First-principles data

Q: What does r2SCAN give for Sb-for-Si substitution at the (112)[1$\bar{1}$0] symmetric tilt grain boundary in MoSi$_{2}$ with the C11b structure (most stable solute configuration, Γ = 1/0.82 atoms/nm²)?
A: The minimum Sb-Si distance from the solute is 2.64 Å, the minimum Sb-Mo distance from the solute is 2.77 Å, the q$_{Bader}$ of the Sb solute is 0.03 e and the antimony solute atomic volume from Voronoi analysis is 18.3 Å³.